Simulation summary

compound & space group & functional & remark & energy of mixing ΔE$_{mix}$ (reference states: Pd$_{2}$SeS$_{3}$ and Pd$_{2}$SeTe$_{3}$, both in space group P21) [meV/atom] \\
\hline
ordered PdSe$_{0.5}$Te$_{0.75}$S$_{0.75}$ & P1 & r2SCAN+rVV10 & doubtful: it includes the strain energy of another functional's geometry & 45.45 \\